Task: estimate the DD-PBE0 on HSE06 geometries result for La on Hf's site next to interstitial Li in monoclinic HfO2 in P21/c (charge +2, spin 1, about C1 symmetry, nucleus: La with 7 O at 2.29 to 2.44 Å, part of the defect, 2.38 Å from the atom with the most spin).
Answer: net spin on the atom (in its Voronoi cell) 0.038 electrons

Task: estimate the DFT (PBEsol) result for the band of the Si-O stretch of OH bonded to Hf and Si (one mode per cell) at the reacting site before the step O-HfBr3* + H → O-HfBr2* + HBr (earlier: HfBr4 binds at O-H and loses Br as HBr) on α-cristobalite SiO2(101) with 4.9 single silanols per nm² (1.6 nm² cell) (remark: not checked against measurements; less sure, as it couples to atoms that were held; rough, from few k-points).
Answer: infrared intensity (per cell, summed over both in-plane directions) 430 km/mol